DFT results

When an H atom (of a hydroxyl; nearest O at 0.984 and 1.81 Å; its O has Ga at 1.85 Å (which has 4 O), Zn at 2.04 Å (3 O)) at interstitial H (charge -1; as a hydroxyl; nearest metals Ga at 2.3 Å, Zn at 2.6 Å, Ga at 2.7 Å, Ga at 3.0 Å and In at 3.6 Å) in a-InGaZnO4 at a low density of 5.24 g/cm³ is calculated with LAK on r2SCAN geometries (remark: such values missed their lab check, which had only other elements; a learned potential made the glass; metals trap two of the electrons, and in HSE06 such forms are almost never as stable as charge +1), the C_Q (e²qQ/h) of ²H is 0.234 MHz and the electric-field-gradient (EFG) asymmetry η is 0.12.